Calculated properties

Within SevenNet-l3i5 (machine-learned potential), the (110) Rh4NiIn5 surface (No. 123) (thickness t = 6.6 Å) is found to have a surface energy of 0.9 J/m².